First-principles data

| compound | system | method | remark | result |
|---|---|---|---|---|
| C_3≡C• centre near the SiO2/diamond(111) interface | 0.9 Å into the diamond from interface 1, Fermi level at the VBM of diamond, against H2 molecules | HISS | one site in one model; not checked against measurements | defect formation energy at charge +1, measured from the H-passivated configuration of the site 2.13 eV; defect formation energy at charge 0, measured from the H-passivated configuration of the site 2.27 eV; defect formation energy at charge -1, measured from the H-passivated configuration of the site 6.03 eV |
| near-interface Ge dangling bond with three Ge back-bonds at GeO2/Ge(111) | depth 0.8 Å in Ge at interface 2, EF at the Ge valence-band maximum, relative to isolated H2 molecules | r²SCAN | one site in one model; not checked against measurements | defect formation energy at charge +1, measured from the H-passivated configuration of the site 1.18 eV; defect formation energy at charge 0, measured from the H-passivated configuration of the site 0.79 eV; defect formation energy at charge -1, measured from the H-passivated configuration of the site 0.76 eV |
| an N dangling bond (backed by three Ga) near the interface of Si3N4 on GaN(1-100) | 1.1 Å into the GaN from interface 2, Fermi level at the VBM of GaN, against H2 molecules | r²SCAN | one site in one model; not checked against measurements | defect formation energy at charge 0, measured from the H-passivated configuration of the site 2.26 eV; defect formation energy at charge -1, measured from the H-passivated configuration of the site 3.32 eV |